Calculated properties

1. substitutional S on the Si site at the NiSi<sub>2</sub>(111)/3C-SiC(111) coincidence interface (both sides Si-terminated), interfacial solute density of one atom per 1.13 nm², 9:13 surface cells in coincidence at 13.9°, SiC side strained by 2.9% and 2.9%: DFT-PBEsol (remark: the same calculation in r2SCAN missed its lab check; an idealized interface, with no sites tried inside the SiC; the conductor would break within itself first) ΔW<sub>sep</sub> per solute atom (Rice-Wang), solute on the NiSi<sub>2</sub> fracture surface, negative for embrittlement -0.42 eV
2. Co at the coincidence interface of Ru(0001) with β-Si<sub>3</sub>N<sub>4</sub>(0001), interfacial solute density of one atom per 1.58 nm², 25:3 surface cells in coincidence at 30°, Si<sub>3</sub>N<sub>4</sub> side strained by 2.6% and 2.6%: RPBE (remark: the same calculation in r2SCAN missed its lab check; an idealized interface, with no sites tried inside the Si3N4; includes a transfer of charge that parted faces wouldn't have) ΔW<sub>sep</sub> per solute atom (Rice-Wang), solute on the Si<sub>3</sub>N<sub>4</sub> fracture surface, negative for embrittlement 1.16 eV
3. Si at the Mo(110)/Ru(0001) coincidence interface, interfacial solute density of one atom per 1.05 nm², 15:16 surface cells in coincidence at 24.7°, ruthenium layer strained by 3% and 0.9%: RPBE (remark: the same calculation in r2SCAN missed its lab check; an idealized interface, with no sites tried inside the Ru) change in ideal work of separation per segregant atom, Rice-Wang thermodynamic model, segregant on the Ru fracture surface (negative if embrittling) 0.02 eV
4. chlorine at the Σ17 (530)[001] symmetric tilt boundary of bcc Mo, 1 solute atom per 0.87 nm²: RPBE (remark: only its sign in r2SCAN was checked against measurements) Rice-Wang ΔW<sub>sep</sub> per solute, most favorable free-surface site on either side of the fracture (< 0 embrittling) -4.44 eV
5. Cl-for-Si substitution at the β-Si<sub>3</sub>N<sub>4</sub>(0001)/Si-terminated CoSi<sub>2</sub>(111) CSL interface, interfacial solute density of one atom per 0.49 nm², 4:1 surface cells in coincidence at 0°, Si<sub>3</sub>N<sub>4</sub> side strained by -1.2% and -1.2%: DFT-PBEsol (remark: the same calculation in r2SCAN missed its lab check; an idealized interface, with no sites tried inside the Si3N4; the fracture surfaces are metastable) ΔW<sub>sep</sub> per solute atom (Rice-Wang), solute on the CoSi<sub>2</sub> fracture surface, negative for embrittlement -2.61 eV
6. interstitial F at the (114)[1-10] symmetric tilt grain boundary in C11b MoSi2, one solute atom per 0.81 nm²: DFT-PBEsol (remark: not checked against measurements; the fracture surfaces are metastable) Rice-Wang ΔW<sub>sep</sub> per solute, most favorable free-surface site on either side of the fracture (< 0 embrittling) -3.60 eV
7. antimony at the coincidence-lattice interface of copper (111) with the (0001) face of β-phase Si<sub>3</sub>N<sub>4</sub>, interfacial solute density of one atom per 0.50 nm², 9:1 surface cells in coincidence at 0°, Si<sub>3</sub>N<sub>4</sub> side strained by -0.3% and -0.3%: DFT-r2SCAN (remark: this method missed its lab check; an idealized interface, with no sites tried inside the Si3N4; the conductor would break within itself first; the fracture surfaces are metastable; includes a transfer of charge that parted faces wouldn't have) ΔW<sub>sep</sub> per solute atom (Rice-Wang), solute on the Si<sub>3</sub>N<sub>4</sub> fracture surface, negative for embrittlement -0.46 eV, change in ideal work of separation per unit area on solute segregation, solute remaining on the Si<sub>3</sub>N<sub>4</sub> surface -0.15 J m⁻²
8. Mn segregant at the N-terminated Cu(111)/TiN(111) coincidence interface, interfacial solute density of one atom per 0.66 nm², 4:3 surface cells in coincidence at 30°, TiN side strained by -2.4% and -2.4%: RPBE (remark: the same calculation in r2SCAN missed its lab check; an idealized interface, with no sites tried inside the TiN) change in ideal work of separation per segregant atom, Rice-Wang thermodynamic model, segregant on the Cu fracture surface (negative if embrittling) 0.84 eV
9. Mo-site Cl at the commensurate tetragonal MoSi<sub>2</sub>(110)/TiN(111) heterointerface, N-terminated on the TiN side, interfacial solute density of one atom per 0.71 nm², 4:9 surface cells in coincidence at 0.1°, TiN side strained by 0.9% and 0.6%: DFT-r2SCAN (remark: this method missed its lab check; an idealized interface, with no sites tried inside the TiN; the fracture surfaces are metastable) ΔW<sub>sep</sub> per solute atom (Rice-Wang), solute on the MoSi<sub>2</sub> fracture surface, negative for embrittlement -5.70 eV, change in ideal work of separation per unit area on solute segregation, solute remaining on the MoSi<sub>2</sub> surface -1.29 J m⁻²
10. Mn at the coincidence interface of Cu(111) with N-terminated wurtzite AlN(000-1), one solute atom per 0.72 nm², matched at 13:9 surface cells, rotated by 13.9°, AlN strained by -2.2% and -2.2%: RPBE (remark: the same calculation in r2SCAN missed its lab check; an idealized interface, with no sites tried inside the AlN; the fracture surfaces are metastable; the conductor would break within itself first; includes a transfer of charge that parted faces wouldn't have) ΔW<sub>sep</sub> per solute atom (Rice-Wang), solute on the AlN fracture surface, negative for embrittlement -1.65 eV
11. Co substituting for Al at the Σ3 (111)[1-10] symmetric tilt grain boundary in CsCl-type RhAl, one solute atom per 0.61 nm²: RPBE (remark: not checked against measurements; the fracture surfaces are metastable) Rice-Wang ΔW<sub>sep</sub> per solute, most favorable free-surface site on either side of the fracture (< 0 embrittling) 0.01 eV
12. interstitial C at the coincidence interface of tetragonal MoSi2(110) with N-terminated wurtzite AlN(000-1), one solute atom per 0.71 nm², matched at 4:9 surface cells, rotated by 0.1°, AlN strained by -2.8% and -3.1%: DFT-r2SCAN (remark: this method missed its lab check; an idealized interface, with no sites tried inside the AlN; the fracture surfaces are metastable; the conductor would break within itself first; includes a transfer of charge that parted faces wouldn't have) ΔW<sub>sep</sub> per solute atom (Rice-Wang), solute on the AlN fracture surface, negative for embrittlement -2.41 eV, change in ideal work of separation per unit area on solute segregation, solute remaining on the AlN surface -0.55 J m⁻²